| Crystal | Symmetry | Functional | Result |
|---|---|---|---|
| PtTi2W | P4/mmm, tetragonal | EAM (force field) | incompressibility 197 GPa |
| PtMnO4 | I4_1md, tetragonal | HSE | calculated band gap 1.4 eV |